Formula  Case  Theory  Remark  Isotropic W-183 hyperfine coupling constant of the atom with the largest spin density, charge state 0 [MHz]
hydrogen interstitial (H_i) in the vicinity of the monolayer WSe2/a-HfO2 interface  interface 2, 0.4 Å deep in monolayer WSe2, binds 1 O when in charge state +1 and 1 Hf when in charge state -1  HSE06+D3(BJ)  one site in one model; this method missed its lab check  36.5